First-principles data

[PBEsol (partly with r2SCAN force constants)] zinc blende silicon carbide: highest phonon frequency = 28.6 THz, direction-averaged slow transverse sound speed = 7.11 km/s, direction-averaged fast transverse sound speed = 8.35 km/s, direction-averaged longitudinal sound speed = 12.3 km/s